a-SiO2 slab with 4.1 surface OH per nm², reaction O-[C8H11O2Si]* + MoO2Cl2 → O-MoOCl2(O[C8H11O2Si])* at a full inhibitor layer of trimethoxy(phenyl)silane (bound by SiPh(OMe)3 + H* → SiC8H11O2* + CH4O; 2.1 per nm²), 1.45 nm² surface unit cell, gas-phase pressure of 10 Pa | transition-state theory on HSE06-D3(BJ)//r2SCAN+rVV10 (remark: not checked against measurements; one patch of a glass that a learned potential made; the product can fall back, so it assumes a further step that takes 1 s; the slab has a lower form; with estimated vibrations) | log10 of the net rate per site in s⁻¹ at 250 °C, ignoring competing reactions -8.2 | log10 of the net rate per site in s⁻¹ at 400 °C, ignoring competing reactions -8.6 | log10 of the net rate per site in s⁻¹ at 550 °C, ignoring competing reactions -9.5